Computed values

Co3NiO8 [#166]; rVV10; lowest optical phonon at the zone centre (negative if imaginary) 199.5 cm⁻¹
(0 1 0) Pd4Au3 surface [#71], 9.9 Å film; r2SCAN meta-GGA; work function 5.2 eV
Li2TlI3 [#115]; HISS; hole mass (harmonic mean over directions) 0.828 m_e; shear modulus (Hill average) 5.86 GPa; Young's modulus (Hill average) 15.80 GPa; elastic constant C11 30.41 GPa; elastic constant C12 8.07 GPa; elastic constant C13 12.68 GPa
Ru2CoAl3 [P4/nmm], (100) surface, 4.1 Å film; DFT (PBEsol); density of states within about 0.2 eV of the Fermi level 1.331 states/eV per atom; spin polarisation near the Fermi level -38.17 %; largest spin moment on one atom 1.159 μB
CrFeCo2 [#119]; MACE-MPA-0 (machine-learned potential); volume 11 Å³ per atom
(1 0 0) YTiGe surface [#139], 8.0 Å film; DFT-LDA; density of states within about 0.2 eV of the Fermi level 1.606 states/eV per atom; largest spin moment on one atom 0.000 μB
TaRuCo2 [I4/mmm], (100) surface, 3.7 Å film; HSE06 hybrid DFT (remark: doubtful: it includes the strain energy of another functional's geometry); surface energy 1.9 J/m²
(1 0 0) YIrPtSi2 surface [#129], 10.2 Å film; optB88-vdW; theoretical band gap 0.0 eV
(11-20) KBiSeTe surface [#160], 6.6 Å film; GAM; electron affinity 3.4 eV
Ta2WMoO11 [R3m], sheet, 1 layer; optB88-vdW (remark: doubtful); hole mass (harmonic mean over directions) 2.139 m_e
Sr2PdIn2 [#12]; DFT (PBEsol); bulk modulus 40 GPa
Pd6NiAl2, (001) film, about 12 Å thick ({110} on the underlying tetragonal axes), with In for the outermost Al; HSE06 hybrid DFT; theoretical band gap 0.0 eV